When K2MgBr2Cl2 (space group I4/mmm) is calculated with r2SCAN+rVV10, the electron effective mass in the ab plane is 0.37 m₀ and the c-axis electron effective mass is 0.40 m₀.

When Sr$_{3}$(BO$_{3}$)$_{2}$ (space group R$\bar{3}$c) is calculated with r2SCAN meta-GGA, the electron effective mass in the ab plane is 0.58 m₀ and the c-axis electron effective mass is 0.36 m₀.

We ran r2SCAN meta-GGA on Cu$_{2}$Pt$_{3}$O$_{8}$ (space group P$\bar{1}$) and found that its electron effective mass at 18° from [1$\bar{1}$0] is 5.0 m₀, its electron effective mass at 17° from [111] is 11 m₀ and its electron effective mass m$_{e}$* at 16° from the (001) normal is 26 m₀.

When Cs$_{2}$SrV$_{3}$F$_{12}$ (space group C2/m) is calculated with r2SCAN+U, the electron effective mass m$_{e}$* at 17° from the (001) normal is 3.0 m₀ and the electron mass parallel to the b-axis is 10 m₀.

We ran r2SCAN+rVV10 on PbIn$_{2}$F$_{4}$ (space group I4/mmm) and found that its electron effective mass in the ab plane is 0.23 m₀ and its c-axis electron effective mass is 0.70 m₀.

We ran r2SCAN meta-GGA on SrCa$_{2}$MgF$_{8}$ (space group P2/m) and found that its electron effective mass m$_{e}$* at 20° from the (001) normal is 0.54 m₀, its electron effective mass along a direction 20° from [100] is 0.57 m₀ and its electron mass parallel to the b-axis is 0.58 m₀.

We ran r2SCAN meta-GGA on KCdBe$_{2}$F$_{8}$ (space group C2/m) and found that its electron effective mass at 4° from [101] is 5.0 m₀.

We ran r2SCAN+rVV10 on Cs$_{4}$Ca$_{3}$Cl$_{10}$ (space group I4/mmm) and found that its electron effective mass in the ab plane is 0.46 m₀ and its c-axis electron effective mass is 1.2 m₀.

When InS (space group R3m) is calculated with r2SCAN meta-GGA, the electron effective mass in the ab plane is 0.29 m₀ and the c-axis electron effective mass is 0.64 m₀. In the lab, InS (orthorhombic, Pnnm) shows an electron mass of 0.4 m_e.

We ran r2SCAN+rVV10 on C6H2F4 (space group P21/c) and found that its electron effective mass along a is 1.3 m₀, its out-of-plane (⊥ ab) electron effective mass m* is 8.1 m₀ and its electron mass parallel to the b-axis is 14 m₀.

We ran r2SCAN meta-GGA on Ba$_{3}$CaO$_{4}$ (space group Amm2) and found that its c-axis electron effective mass is 0.75 m₀, its electron effective mass along a is 0.88 m₀ and its electron mass parallel to the b-axis is 0.93 m₀.

When Gd$_{2}$NF$_{3}$ (space group C2/m) is calculated with r2SCAN meta-GGA, the electron mass parallel to the b-axis is 11 m₀, the electron effective mass m$_{e}$* at 2° from the (001) normal is 16 m₀ and the electron effective mass along a direction 2° from [100] is 30 m₀.